r²SCAN with hybrid band edges run on a-Hf₀.₈Al₀.₂O₁.₁₆N₀.₅/4H-SiC gate stack (remark: a learned potential made the glass; this method failed a lab check: barrier for electrons) finished: electron barrier = 0.0600 eV
r²SCAN run on a-ZrO₂ with an AuGa metal gate (remark: a learned potential made the glass; this method failed a lab check: effective work function on HfO₂) finished: effective work function = 4.07 eV
r²SCAN+rVV10 run on hexagonal AlB₂(0001)/cubic Pb(111) interface finished: work of separation = 1.59 J/m², shortest distance across = 2.57 Å, contact potential = 2.40 eV
r²SCAN+rVV10 run on cubic NdSe(100)/rhombohedral RbLuSe₂(0001) interface finished: shortest distance across = 3.52 Å, interface dipole = 0.986 eV